DFT results

PET-MAD (a learned potential) run on (10-11) GB in Ru modeled in a cell enlarged by a factor of 2 with S substituting for Ru at the site of small Voronoi volume finished: average segregation energy per defect = -0.556 eV, excess volume per unit grain boundary area = 0.490 angstrom
PET-MAD (a learned potential) run on a (11-23) grain boundary in Ru, second form, with its roomy atom taken out finished: average segregation energy per defect = 0.137 eV, interfacial energy of the grain boundary = 3.19 J m⁻², excess volume per unit grain boundary area = 0.841 angstrom
PET-MAD (a learned potential) run on W Σ5(310) GB with interstitial Cl (site 1) and S substituting for W at the large-volume site in the 2× supercell finished: average segregation energy per defect = -2.38 eV, excess volume per unit grain boundary area = 1.16 angstrom
PET-MAD (a learned potential) run on a Σ5(310) grain boundary in Cu with C in hole 1 and C in hole 2 and C in hole 3 finished: average segregation energy per defect = -0.0722 eV, interfacial energy of the grain boundary = 0.774 J m⁻², excess volume per unit grain boundary area = 1.06 angstrom
r2SCAN (VASP, on a learned potential's structure, coarse mesh) run on Σ11(113) GB in Rh with substitutional Si at the compressed site finished: average segregation energy per defect = 0.0626 eV, interfacial energy of the grain boundary = 0.574 J m⁻²
PET-MAD (a learned potential, grain ang: 18, relaxed ang: 13) run on (100) twist grain boundary (Σ = 5) in copper with one vacancy each on the large-volume and small-volume sites finished: average segregation energy per defect = 0.0332 eV, interfacial energy of the grain boundary = 2.05 J m⁻², excess volume per unit grain boundary area = 0.784 angstrom
PET-MAD (a learned potential) run on Σ11(113) GB in Rh with substitutional P at the compressed site finished: average segregation energy per defect = -1.10 eV, interfacial energy of the grain boundary = -1.04 J m⁻², excess volume per unit grain boundary area = 1.13 angstrom
DFT (r2SCAN) run on Σ5(210) rhodium grain boundary with co-segregated interstitial sulfur (site 1) and interstitial fluorine (site 2) finished: average segregation energy per defect = -1.98 eV, interfacial energy of the grain boundary = -2.45 J m⁻², excess volume per unit grain boundary area = 1.72 angstrom, specific resistance AR = 0.9065 fΩ m²
PET-MAD (a learned potential) run on a (10-12) grain boundary in Ru with O in hole 3 and its tight atom taken out finished: average segregation energy per defect = -1.65 eV, interfacial energy of the grain boundary = -0.237 J m⁻², excess volume per unit grain boundary area = 0.561 angstrom
LDA (Quantum ESPRESSO, on a learned potential's structure) run on Σ5(310) iridium grain boundary with co-segregated interstitial boron (site 1) and interstitial carbon (site 2) finished: average segregation energy per defect = -1.64 eV
PET-MAD (a learned potential) run on Σ13(134) Ir grain boundary with S substituted at the loose site and Si at the tight site finished: average segregation energy per defect = -0.867 eV, interfacial energy of the grain boundary = 0.953 J m⁻², excess volume per unit grain boundary area = 1.14 angstrom
PET-MAD (a learned potential) run on Σ13(320) boundary of Mo with S segregated to both the spacious and the compact substitutional site finished: average segregation energy per defect = -1.76 eV, excess volume per unit grain boundary area = 0.927 angstrom
DFT (r2SCAN) run on Σ9(221) grain boundary in Cu with C at interstitial sites 1 and 3, O at the loose substitutional site and S at the tight substitutional site finished: average segregation energy per defect = -0.636 eV, interfacial energy of the grain boundary = -1.26 J m⁻², excess volume per unit grain boundary area = 2.32 angstrom, specific resistance AR = 1.811 fΩ m²
PET-MAD (a learned potential) run on a Σ3(112) grain boundary in Cu with S for its roomy atom, in a 2-fold cell finished: average segregation energy per defect = -0.264 eV, excess volume per unit grain boundary area = 0.685 angstrom
PET-MAD (a learned potential) run on Σ27(552) grain boundary in Mo, second form, with C in hole 1 and C in hole 2 finished: average segregation energy per defect = -1.53 eV, interfacial energy of the grain boundary = 0.749 J m⁻², excess volume per unit grain boundary area = 0.352 angstrom
PET-MAD (a learned potential) run on (10-13) grain boundary in Ru with C at interstitial site 1, in a 2-fold supercell finished: average segregation energy per defect = -1.28 eV, excess volume per unit grain boundary area = 0.190 angstrom
DFT (r2SCAN) run on Σ5(310) CSL boundary of W (cell enlarged 2-fold) hosting H in interstitial cavity 1 finished: average segregation energy per defect = -1.07 eV, excess volume per unit grain boundary area = 0.347 angstrom, specific resistance AR = 1.093 fΩ m²
PET-MAD (a learned potential) run on 2-fold supercell of the Σ3(112) tungsten grain boundary with phosphorus in interstice 1, oxygen in interstice 3 and sulfur replacing the host atom at the spacious site finished: average segregation energy per defect = -1.97 eV, excess volume per unit grain boundary area = 1.56 angstrom
PET-MAD (a learned potential) run on (10-15) grain boundary in Ru with C in hole 1 and O in hole 2 and C for its tight atom finished: average segregation energy per defect = -1.24 eV, interfacial energy of the grain boundary = -0.103 J m⁻², excess volume per unit grain boundary area = 0.675 angstrom
PET-MAD (a learned potential) run on Σ9(114) grain boundary in Mo, second form, with its roomy atom taken out finished: average segregation energy per defect = -3.10 eV, interfacial energy of the grain boundary = 1.85 J m⁻², excess volume per unit grain boundary area = 0.222 angstrom
r2SCAN (our DFT code, on a learned potential's structure, mesh ang: 32) run on a Σ3(111) grain boundary in Cu, second form, with C in hole 1 and its roomy atom taken out and S for its tight atom, in a 4-fold cell finished: average segregation energy per defect = -0.343 eV, interfacial energy of the grain boundary = 0.182 J m⁻²
PET-OMATPES (a learned potential) run on Σ5(310) boundary in cobalt with B occupying interstice 1 and S replacing the tightly packed host atom finished: average segregation energy per defect = -1.67 eV, interfacial energy of the grain boundary = -1.29 J m⁻², excess volume per unit grain boundary area = 0.785 angstrom
PET-OMATPES (a learned potential) run on C-doped Co Σ3(111) grain boundary (interstitial site 1) finished: average segregation energy per defect = 0.283 eV, interfacial energy of the grain boundary = 0.974 J m⁻², excess volume per unit grain boundary area = 0.503 angstrom
PET-MAD (a learned potential) run on a Σ5(310) grain boundary in W with B in hole 1 and Si for its roomy atom finished: average segregation energy per defect = -1.63 eV, excess volume per unit grain boundary area = 1.42 angstrom
PET-MAD (a learned potential) run on Σ5(310) molybdenum grain boundary with co-segregated C at interstitial positions 1 and 2 and O at the loose substitutional site finished: average segregation energy per defect = -1.51 eV, excess volume per unit grain boundary area = 1.63 angstrom
PET-MAD (a learned potential) run on O-doped Ir Σ11(113) grain boundary with one loose-site substitution per 2-fold cell finished: average segregation energy per defect = -0.0983 eV, interfacial energy of the grain boundary = 0.387 J m⁻², excess volume per unit grain boundary area = 0.724 angstrom
PET-MAD (a learned potential) run on O-doped W Σ3(111) grain boundary (interstitial site 1) finished: average segregation energy per defect = -2.99 eV, excess volume per unit grain boundary area = 0.431 angstrom
PET-MAD (a learned potential) run on a Σ3(111) grain boundary in Ir with C for its tight atom finished: average segregation energy per defect = -1.07 eV, interfacial energy of the grain boundary = -2.61 J m⁻², excess volume per unit grain boundary area = 1.22 angstrom
PET-MAD (a learned potential, grain ang: 18, relaxed ang: 12) run on a Σ3(111) grain boundary in Ir with H in hole 1 finished: average segregation energy per defect = -0.275 eV, interfacial energy of the grain boundary = -0.64 J m⁻², excess volume per unit grain boundary area = 0.530 angstrom
PET-MAD (a learned potential) run on Ru (11-24) GB with C_i (site 1) + S_Ru (tight site) finished: average segregation energy per defect = -0.682 eV, excess volume per unit grain boundary area = 0.803 angstrom
PET-MAD (a learned potential) run on Σ = 3 (112) boundary in rhodium with the atom at its crowded site removed finished: average segregation energy per defect = -1.05 eV, interfacial energy of the grain boundary = 1.63 J m⁻², excess volume per unit grain boundary area = 0.383 angstrom
PET-MAD (a learned potential) run on Σ3(112) GB of W with S_i at site 1 and O_W at the loose site (2× cell) finished: average segregation energy per defect = -1.60 eV, excess volume per unit grain boundary area = 1.08 angstrom